{"formula": "Hf2SiO", "sg": "No. 194", "case": "under biaxial strain of +1.5% in the (0001) plane", "xc": "WC", "remark": "doubtful", "density of states within about 0.2 eV of the Fermi level [states/eV per atom]": 0.322}